First-principles data

Crystal	Symmetry	Method	Result
Rb2SrPuO4	P2/m, monoclinic	r2SCAN meta-GGA	separation of the two highest valence bands in the VBM spin channel 0.13 eV
Na3Ce3ThS8	R-3m, rhombohedral	r²SCAN+rVV10	separation of the two highest valence bands in the VBM spin channel 0.00 eV; energy distance to the opposite-spin VBM 0.03 eV
CeScI6	P-31m, trigonal	r²SCAN+rVV10	separation of the two highest valence bands in the VBM spin channel 0.91 eV; energy distance to the opposite-spin VBM 0.93 eV
Y2PaMoO8	Cmmm, orthorhombic	r2SCAN meta-GGA	separation of the two highest valence bands in the VBM spin channel 1.94 eV
CsRb2NpF8	I-4m2, tetragonal	r2SCAN meta-GGA	separation of the two highest valence bands in the VBM spin channel 0.00 eV; energy distance to the opposite-spin VBM 1.68 eV
copper(II) titanate	P-1, triclinic	r2SCAN meta-GGA	separation of the two highest valence bands in the VBM spin channel 0.14 eV
FrAuNpTe3	Cmcm, orthorhombic	r²SCAN+rVV10	separation of the two highest valence bands in the VBM spin channel 0.03 eV
LiBa3OsO6	R-3c	r2SCAN meta-GGA	separation of the two highest valence bands in the VBM spin channel 0.00 eV
Ag2Sc2USe6	C2/m, monoclinic	r²SCAN+rVV10	separation of the two highest valence bands in the VBM spin channel 0.03 eV
(NH4)2Co(SO4)2·6H2O	P21/c, monoclinic	r²SCAN+U+rVV10	separation of the two highest valence bands in the VBM spin channel 0.00 eV; energy distance to the opposite-spin VBM 0.39 eV
Sc2CrVO6	R3	r²SCAN+U	separation of the two highest valence bands in the VBM spin channel 0.00 eV
Rb2FeI4	P21, monoclinic	r²SCAN+U+rVV10	separation of the two highest valence bands in the VBM spin channel 0.03 eV
Mn2SnF6	C2/m, monoclinic	r²SCAN+U	separation of the two highest valence bands in the VBM spin channel 0.05 eV
Ba3Zr2MoO9	C2/m	r²SCAN+U	separation of the two highest valence bands in the VBM spin channel 0.01 eV
EuSbO2I	Cmcm, orthorhombic	r2SCAN meta-GGA	separation of the two highest valence bands in the VBM spin channel 0.00 eV; energy distance to the opposite-spin VBM 2.68 eV
Os2NBr8	P-1, triclinic	r²SCAN+rVV10	separation of the two highest valence bands in the VBM spin channel 0.03 eV
Cs3Mn2O4	P21/c, monoclinic	r²SCAN+U	separation of the two highest valence bands in the VBM spin channel 0.00 eV
TlCaMoCl6	P-31c, trigonal	r²SCAN+U+rVV10	separation of the two highest valence bands in the VBM spin channel 0.04 eV
Sr2LaIrO6	C2/m, monoclinic	r2SCAN meta-GGA	separation of the two highest valence bands in the VBM spin channel 0.34 eV
MgNiAl4O8	R3m, rhombohedral	r²SCAN+U	separation of the two highest valence bands in the VBM spin channel 0.00 eV
RbMgUCl6	P-31c, trigonal	r²SCAN+U	separation of the two highest valence bands in the VBM spin channel 0.00 eV
Na2AlRh2O6	C2/m, monoclinic	r2SCAN meta-GGA	separation of the two highest valence bands in the VBM spin channel 0.00 eV
RbPu(AsO4)2	P-1, triclinic	r2SCAN meta-GGA	separation of the two highest valence bands in the VBM spin channel 0.04 eV
Rb3Mg2US6	C2/m, monoclinic	r²SCAN+rVV10	separation of the two highest valence bands in the VBM spin channel 0.54 eV; energy distance to the opposite-spin VBM 0.59 eV
Sc(O2)(PO4)	P21/c, monoclinic	r2SCAN meta-GGA	separation of the two highest valence bands in the VBM spin channel 0.00 eV
KMnSbI6	P312, trigonal	r²SCAN+U+rVV10	separation of the two highest valence bands in the VBM spin channel 0.00 eV
Na2BiPuO6	R3, rhombohedral	r2SCAN meta-GGA	separation of the two highest valence bands in the VBM spin channel 0.25 eV
CeAc3O6	R-3	r²SCAN+U	separation of the two highest valence bands in the VBM spin channel 0.21 eV
Rb3Mn2GeBr9	P-3m1, trigonal	r²SCAN+U+rVV10	separation of the two highest valence bands in the VBM spin channel 0.79 eV
EuSc2O4	Fd-3m, cubic	r2SCAN meta-GGA	separation of the two highest valence bands in the VBM spin channel 0.00 eV
TlPb2PuBr8	P2/m, monoclinic	r²SCAN+rVV10	separation of the two highest valence bands in the VBM spin channel 0.11 eV; energy distance to the opposite-spin VBM 0.78 eV
CuAlTeO6	P42nm, tetragonal	r2SCAN meta-GGA	separation of the two highest valence bands in the VBM spin channel 0.37 eV